r2SCAN+rVV10 run on Pbcn ZrO₂ (111) slab in vacuum (3 cation layers), indices in the a, b, c = 5.0, 5.6, 5.2 Å setting, adsorbate-free (remark: not checked against measurements; the Pbcn crystal isn't quite a minimum; the film left that phase as it relaxed, and what it became depends on the search) finished: ⟨d_bond⟩ in cation layer 1 from the surface (both faces averaged) = 2.106 angstrom, ⟨d_bond⟩ in cation layer 2 from the surface (both faces averaged) = 2.127 angstrom
r2SCAN+rVV10 run on Pbcn HfO₂ (011) slab in vacuum (12 cation layers), indices in the a, b, c = 4.9, 5.7, 5.2 Å setting, adsorbate-free (remark: not checked against measurements) finished: ⟨d_bond⟩ in cation layer 1 from the surface (both faces averaged) = 2.010 angstrom, ⟨d_bond⟩ in cation layer 2 from the surface (both faces averaged) = 2.059 angstrom, ⟨d_bond⟩ in cation layer 3 from the surface (both faces averaged) = 2.087 angstrom, ⟨d_bond⟩ in cation layer 4 from the surface (both faces averaged) = 2.079 angstrom, ⟨d_bond⟩ in cation layer 5 from the surface (both faces averaged) = 2.079 angstrom, ⟨d_bond⟩ in cation layer 6 from the surface (both faces averaged) = 2.082 angstrom
r2SCAN+rVV10 run on a free-standing (001) film of 6 cation layers cut from tetragonal (P42/nmc) Hf0.5Zr0.5O2, indexed on a 3.6 × 3.6 × 5.2 Å cell, Hf and Zr in alternate planes, with 2 HF taken up on each face per 26 Å² cell (remark: not checked against measurements; it may have no barrier to the lower form; only metastable) finished: ⟨d_bond⟩ in cation layer 1 from the surface (both faces averaged) = 2.112 angstrom, ⟨d_bond⟩ in cation layer 2 from the surface (both faces averaged) = 2.154 angstrom, ⟨d_bond⟩ in cation layer 3 from the surface (both faces averaged) = 2.163 angstrom